First-principles data

crystal & space group & system & method & remark & result \\
\hline
orthorhombic Bi$_2$Ba$_2$O$_7$ & Imma, No. 74 & $\mathrm{Sr_{Ba}}$ defect (site 2 of 2), 1/8 substitution & hybrid DFT (HSE06) & - & energy of substitution -0.05 eV \\
tetragonal InAg$_2$Mg$_2$ & P4/mbm, No. 127 & $\mathrm{Sn_{In}}$ defect, 1/6 substitution & hybrid DFT (HSE06) & doubtful: it includes the strain energy of another functional's geometry & energy of substitution 0.20 eV \\
orthorhombic CuSiO$_3$ (copper metasilicate) & Pmma, No. 51 & $\mathrm{Al_{Si}}$ defect, x_Al = 12.5% & PBEsol+DMFT & not the ground state & largest paramagnetic-state d-shell local moment at long times 0.833 Bohr magnetons; max. instantaneous d moment 0.932 Bohr magnetons \\
hexagonal Pt$_4$SrB & P6/mmm, No. 191 & - & rMS-RPBEl & - & density of states within about 0.4 eV of the Fermi energy 0.523 states/eV per atom \\